| Crystal | Symmetry | Functional | Largest shear thickness coupling k2 [%] | Largest clamped film e31f [C/m²] | Largest harvesting figure [GPa] |
|---|---|---|---|---|---|
| AlMgS7Y3 | P63, #173 | r²SCAN | 2.0 | 0.39 | 1.1 |
| TlBe2(BO3)F2 | R32 | r²SCAN | 0.0 | 0.06 | 0.04 |
| P2Se6SmTl | P21, #4 | r2SCAN+rVV10 and r2SCAN | 0.5 | 0.11 | 0.11 |
| Ca3P4 | Fdd2, #43 | r²SCAN | 0.3 | 0.21 | 0.35 |
| NbRh2Sb2Y | Pmn21, #31 | r²SCAN | 0.4 | 0.27 | 0.36 |
| Ba2CuO7Si2 | P-421m, #113 | r2SCAN and HSE06 | 1.3 | 0.21 | 0.6 |
| AlGaMgTe4 | I-4, #82 | r2SCAN+rVV10 and r2SCAN | 0.5 | 0.12 | 0.17 |
| AlNOSr | Pca21, #29 | r²SCAN | 4.3 | 0.80 | 5.1 |
| NaO3 | Imm2, #44 | r2SCAN and HSE06 | 21.0 | 0.50 | 6.6 |
| Au2BaS4Sn | C2221, #20 | r2SCAN+rVV10 and r2SCAN | 0.2 | 0.07 | 0.1 |
| InNb3O24P6 | R3, #146 | r²SCAN | 0.2 | 0.19 | 0.38 |
| Be4Si2O7(OH)2 | Cmc21 | r²SCAN | 0.5 | 0.29 | 1.7 |